Calculated properties

At the DFT-HSE06 level, a Mg_Ge center in α-quartz GeO2 (charge -1, spin 1/2, about C2 symmetry, nucleus: O with 2 Ge at 1.74 to 1.75 Å, 2.93 Å from the atom with the most spin, mean of 2 alike) shows an isotropic hyperfine parameter a for ¹⁷O of 1.06 MHz, a ¹⁷O dipolar hyperfine coupling T (A∥ = a_iso + 2T) of -3.42 MHz, a ¹⁷O nuclear quadrupole coupling e²Qq/h of -7.73 MHz, an EFG asymmetry (Vxx − Vyy)/Vzz of 0.56, a ∫(ρ↑ − ρ↓) dV over the atom's Voronoi cell of 0.017 electrons and a Np↑ − Np↓ in the atom's PAW sphere of 0.017 electrons.
According to r²SCAN on r²SCAN+rVV10 geometries, an O atom (bonded to Mo) of intact adsorbed MoO2Cl2 on non-crystalline Ta2O5 carrying 4.7 OH per nm² of surface (coverage 0.79 × 10¹⁴ cm⁻²) (remark: one small patch, and a learned potential made the glass; the surface is metastable, as it has a lower form) has a Bader atomic charge q(O) in the electronic ground state of -0.70 e, a Bader charge on O in the core-hole state, including the charge of the hole of -0.47 e and a Bader electrons gained by the adsorbate upon core-hole creation (overestimates the charge transfer) of 0.32.
At the DFT-PBEsol level, a Ca_i center in C-type Sc2O3 (lowest-energy state along the hop path) (remark: not checked against measurements) shows a relaxation volume in charge state +2 with the Fermi level at the valence band maximum of 14.0 Å^3 and an Ω_rel for q = +2 with EF at the conduction-band minimum of 15.9 Å^3.
At the DFT-HSE06 level, a W_Hf center in ordered Hf0.5Zr0.5O2 (Pc) (polar orthorhombic, layer-by-layer Hf/Zr ordering on (001), defect charge +1, total spin 1/2, defect point group ≈ C1) shows a summed spin population Σρ(Hf) of 0.01 electrons, a summed spin population Σρ(O) of 0.21 electrons, a summed spin population Σρ(W) of 0.75 electrons and a summed spin population Σρ(Zr) of 0.03 electrons.
According to r²SCAN+rVV10//rev-vdW-DF2, solid Fe(C5H4tBu)(P5) (orthorhombic molecular crystal, Pnma (No. 62), Z = 12) (remark: the same calculation in rev-vdW-DF2 missed its lab check on differences between like compounds) has a sublimation energy excluding zero-point and thermal contributions of 114.2 kJ/mol and a ΔH_sub(298 K) estimated as ΔE_static − 2RT of 109.2 kJ/mol.
According to PBEsol on r²SCAN+rVV10 geometries, a substrate-free HfO2 film with a thickness of 6 cation layers, cut parallel to the (001) plane of the polar Pca21 crystal (polar axis: c, cell: 1x2 (52 Å²), positive face: F⁻ added, negative face: F replaces O, 1 of each per cell) (remark: not checked against measurements; includes the effect of the field from its faces' net charge; rough, as the bare film leaves this phase) has a total-energy change from the pristine slab per charge pair introduced at the surfaces, with HF as reactant and H2O as product (negative = exothermic) of -0.276 eV.
According to RPBE on r²SCAN geometries, vacancy-mediated Sb diffusion in NbN (P-6m2) (substituting for Nb, as a complex with a vacant Nb site) (remark: the same calculation in r2SCAN missed its lab check) has a diffusion activation energy at constant vacancy concentration of 2.57 eV.
According to r²SCAN + harmonic transition-state theory, a Si dangling bond with three Si back-bonds in the near-interface region of Si(001) covered by HfSiO4 (0.6 Å into the Si from interface 1, the upper (001) face of Si against HfSiO4, total charge 0, reaction: Si-H + HCl → Si-Cl + H2) (remark: one path at one site in one model; only H's modes are counted; no tunnelling; not checked against measurements) has a forward-rate isotope ratio, H over D, at T = 125 °C of 1.6, a forward-rate isotope ratio, H over D, at T = 400 °C of 1.5, a reverse-rate isotope ratio, H over D, at T = 125 °C of 1.7 and a reverse-rate isotope ratio, H over D, at T = 400 °C of 1.7.
At the DFT-r2SCAN level, an O atom (bonded to 2 Ga and 2 Zn; 3.33 Å from the defect) at interstitial H (charge +1; as a hydroxyl; nearest metals Ga at 2.4 Å, Zn at 2.7 Å, Ga at 2.8 Å, Zn at 2.8 Å and Ga at 3.4 Å) in amorphous gallium zinc oxide with an atomic Ga:Zn ratio of 1:1 (remark: not checked against measurements; a learned potential made the glass; without the cell's charged background, about 0.2 eV higher per unit of positive charge; with the core hole its sign may differ) shows an O 1s XPS binding energy shift (initial-state approximation) referenced to the mean of all O sites in the defect-free film of 0.55 eV and an initial-state O 1s core-level binding energy shift relative to the same atom in the defect-free structure of -0.16 eV.
According to r²SCAN+rVV10, the band of the Si-O stretch of O bonded to Hf and Si (mixed with the Hf-O stretch of O bonded to Hf and Si; one mode per cell) at the reacting site after the step O-HfBr3* + H2S → O-HfBr2(SH)* + HBr (earlier: HfBr4 binds at O-H and loses Br as HBr) on hydroxylated α-cristobalite SiO2(101) (single silanols, 4.9 OH/nm²) (supercell cross-section 1.6 nm²) (remark: not checked against measurements; the product may have lower forms) has an infrared band strength per cell for out-of-plane polarisation of 320 km/mol.
At the r²SCAN+rVV10 level, V_O near the a-HfO2/1L-WSe2 interface (5.2 Å from interface 1 in a-HfO2, coordinated by 4 Hf) (remark: one site in one model; a nearby site is lower; a lower state of another sort isn't counted; a lower structure may be missing; the same calculation in HSE06 missed its lab check) shows an energy separation from the monolayer WSe2 VBM up to the (+2/0) transition level of 0.93 eV.
According to ωB97M-V/SMD//B3LYP-D4, the aqueous cleavage of the Ge-O bond of GeH2(GeH3)-OH (a cluster model of germanium) by HF with H3O⁺ (3 further explicit waters, etchant at 1 mol/L, its parts already together, associative path) (remark: this method missed its lab check) has a G(reactant complex) − G(separated reactants) at 25 °C of 7.6 kJ/mol and a Gibbs energy ΔG of the post-reactive complex relative to the reactants at infinite separation (25 °C) of -4.3 kJ/mol.